{"formula": "monoclinic HfO2", "case": "S_O-Sn_Hf associate", "xc": "HSE", "remark": "a level of S_O–Sn_Hf may be missing", "metastable (+5/+4) level relative to the valence band maximum [eV]": 0.18, "metastable (+5/+4) level's depth below the conduction band minimum [eV]": 5.50, "metastable (+4/+3) level relative to the valence band maximum [eV]": 2.23, "metastable (+4/+3) level's depth below the conduction band minimum [eV]": 3.46, "metastable (+3/+2) level relative to the valence band maximum [eV]": 0.91, "metastable (+3/+2) level's depth below the conduction band minimum [eV]": 4.78}